Calculated properties

gaseous InMe2(tBu), name: (tert-butyl)dimethylindium by G0W0@ωB97X-D3(BJ)//ωB97X-D3(BJ) (remark: not checked against measurements) → binding energy of occupied level 8, counted from the highest, with levels of like energy grouped 14.9 eV, binding energy of occupied level 9, counted from the highest, with levels of like energy grouped 15.5 eV, binding energy of occupied level 10, counted from the highest, with levels of like energy grouped 17.7 eV, binding energy of occupied level 11, counted from the highest, with levels of like energy grouped 21.3 eV, binding energy of occupied level 12, counted from the highest, with levels of like energy grouped 22.1 eV, binding energy of occupied level 13, counted from the highest, with levels of like energy grouped 23.6 eV
gaseous InMe2(SMe), name: (methanethiolato)dimethylindium by G0W0@ωB97X-D3(BJ)//ωB97X-D3(BJ) (remark: not checked against measurements) → binding energy of occupied level 8, counted from the highest, with levels of like energy grouped 19.5 eV, binding energy of occupied level 9, counted from the highest, with levels of like energy grouped 21.7 eV, binding energy of occupied level 10, counted from the highest, with levels of like energy grouped 23.7 eV, binding energy of occupied level 11, counted from the highest, with levels of like energy grouped 24.1 eV, binding energy of occupied level 12, counted from the highest, with levels of like energy grouped 24.1 eV, binding energy of occupied level 13, counted from the highest, with levels of like energy grouped 24.2 eV
gaseous MeCH=NH, name: ethanimine by G0W0@ωB97X-D3(BJ)//ωB97X-D3(BJ) (remark: not checked against measurements) → binding energy of occupied level 8, counted from the highest, with levels of like energy grouped 23.9 eV, binding energy of occupied level 9, counted from the highest, with levels of like energy grouped 28.5 eV
gaseous ZnHEt, name: ethylhydridozinc by G0W0@ωB97X-D3(BJ)//ωB97X-D3(BJ) (remark: not checked against measurements) → binding energy of occupied level 8, counted from the highest, with levels of like energy grouped 16.9 eV, binding energy of occupied level 9, counted from the highest, with levels of like energy grouped 20.0 eV, binding energy of occupied level 10, counted from the highest, with levels of like energy grouped 23.8 eV
gaseous BiF5, name: bismuth pentafluoride by G0W0@ωB97X-D3(BJ)//ωB97X-D3(BJ) (remark: not checked against measurements) → binding energy of occupied level 8, counted from the highest, with levels of like energy grouped 38.1 eV
gaseous MgH(OEt), name: ethoxohydridomagnesium by G0W0@ωB97X-D3(BJ)//ωB97X-D3(BJ) (remark: not checked against measurements) → binding energy of occupied level 8, counted from the highest, with levels of like energy grouped 23.5 eV, binding energy of occupied level 9, counted from the highest, with levels of like energy grouped 29.5 eV
gaseous Sn(OAc)2, name: bis(acetato)tin by G0W0@ωB97X-D3(BJ)//ωB97X-D3(BJ) (remark: not checked against measurements) → binding energy of occupied level 8, counted from the highest, with levels of like energy grouped 16.1 eV, binding energy of occupied level 9, counted from the highest, with levels of like energy grouped 16.2 eV, binding energy of occupied level 10, counted from the highest, with levels of like energy grouped 16.5 eV, binding energy of occupied level 11, counted from the highest, with levels of like energy grouped 16.7 eV, binding energy of occupied level 12, counted from the highest, with levels of like energy grouped 18.4 eV, binding energy of occupied level 13, counted from the highest, with levels of like energy grouped 19.0 eV
gaseous ZnH(NHtBu), name: (tert-butylamido)hydridozinc by G0W0@ωB97X-D3(BJ)//ωB97X-D3(BJ) (remark: not checked against measurements) → binding energy of occupied level 8, counted from the highest, with levels of like energy grouped 14.1 eV, binding energy of occupied level 9, counted from the highest, with levels of like energy grouped 15.1 eV, binding energy of occupied level 10, counted from the highest, with levels of like energy grouped 15.2 eV, binding energy of occupied level 11, counted from the highest, with levels of like energy grouped 15.7 eV, binding energy of occupied level 12, counted from the highest, with levels of like energy grouped 16.9 eV, binding energy of occupied level 13, counted from the highest, with levels of like energy grouped 16.9 eV
gaseous Zn(EtCp)2, name: bis(ethylcyclopentadienyl)zinc by G0W0@ωB97X-D3(BJ)//ωB97X-D3(BJ) (remark: not checked against measurements) → binding energy of occupied level 8, counted from the highest, with levels of like energy grouped 13.1 eV, binding energy of occupied level 9, counted from the highest, with levels of like energy grouped 13.5 eV, binding energy of occupied level 10, counted from the highest, with levels of like energy grouped 13.6 eV, binding energy of occupied level 11, counted from the highest, with levels of like energy grouped 13.9 eV, binding energy of occupied level 12, counted from the highest, with levels of like energy grouped 14.3 eV, binding energy of occupied level 13, counted from the highest, with levels of like energy grouped 14.5 eV
gaseous InBr3(OMe2), name: tribromo(dimethyl ether)indium by G0W0@ωB97X-D3(BJ)//ωB97X-D3(BJ) (remark: not checked against measurements) → binding energy of occupied level 8, counted from the highest, with levels of like energy grouped 14.6 eV, binding energy of occupied level 9, counted from the highest, with levels of like energy grouped 15.0 eV, binding energy of occupied level 10, counted from the highest, with levels of like energy grouped 15.6 eV, binding energy of occupied level 11, counted from the highest, with levels of like energy grouped 17.7 eV, binding energy of occupied level 12, counted from the highest, with levels of like energy grouped 17.7 eV, binding energy of occupied level 13, counted from the highest, with levels of like energy grouped 18.1 eV
gaseous AlMe(NH2)2, name: diamido(methyl)aluminium by G0W0@ωB97X-D3(BJ)//ωB97X-D3(BJ) (remark: not checked against measurements) → binding energy of occupied level 8, counted from the highest, with levels of like energy grouped 16.2 eV, binding energy of occupied level 9, counted from the highest, with levels of like energy grouped 21.9 eV, binding energy of occupied level 10, counted from the highest, with levels of like energy grouped 25.9 eV
gaseous EtNH2, name: ethylamine by G0W0@ωB97X-D3(BJ)//ωB97X-D3(BJ) (remark: not checked against measurements) → binding energy of occupied level 8, counted from the highest, with levels of like energy grouped 20.6 eV, binding energy of occupied level 9, counted from the highest, with levels of like energy grouped 23.8 eV, binding energy of occupied level 10, counted from the highest, with levels of like energy grouped 27.9 eV
gaseous InCl2(NEt2), name: dichloro(diethylamido)indium by G0W0@ωB97X-D3(BJ)//ωB97X-D3(BJ) (remark: not checked against measurements) → binding energy of occupied level 8, counted from the highest, with levels of like energy grouped 13.4 eV, binding energy of occupied level 9, counted from the highest, with levels of like energy grouped 13.9 eV, binding energy of occupied level 10, counted from the highest, with levels of like energy grouped 14.6 eV, binding energy of occupied level 11, counted from the highest, with levels of like energy grouped 16.1 eV, binding energy of occupied level 12, counted from the highest, with levels of like energy grouped 16.3 eV, binding energy of occupied level 13, counted from the highest, with levels of like energy grouped 19.4 eV
gaseous MgO, name: magnesium monoxide by G0W0@ωB97X-D3(BJ)//ωB97X-D3(BJ) (remark: not checked against measurements; spin-contaminated) → binding energy of occupied level 8, counted from the highest, with levels of like energy grouped 28.3 eV
gaseous Zn(CH2SiMe3)Cl, name: chloro(trimethylsilylmethyl)zinc by G0W0@ωB97X-D3(BJ)//ωB97X-D3(BJ) (remark: not checked against measurements) → binding energy of occupied level 8, counted from the highest, with levels of like energy grouped 14.1 eV, binding energy of occupied level 9, counted from the highest, with levels of like energy grouped 14.6 eV, binding energy of occupied level 10, counted from the highest, with levels of like energy grouped 14.6 eV, binding energy of occupied level 11, counted from the highest, with levels of like energy grouped 15.7 eV, binding energy of occupied level 12, counted from the highest, with levels of like energy grouped 17.5 eV, binding energy of occupied level 13, counted from the highest, with levels of like energy grouped 17.6 eV
gaseous SnH2(NHMe2), name: (dimethylamine)dihydridotin by G0W0@ωB97X-D3(BJ)//ωB97X-D3(BJ) (remark: not checked against measurements) → binding energy of occupied level 8, counted from the highest, with levels of like energy grouped 17.0 eV, binding energy of occupied level 9, counted from the highest, with levels of like energy grouped 18.0 eV, binding energy of occupied level 10, counted from the highest, with levels of like energy grouped 22.1 eV, binding energy of occupied level 11, counted from the highest, with levels of like energy grouped 24.0 eV, binding energy of occupied level 12, counted from the highest, with levels of like energy grouped 29.6 eV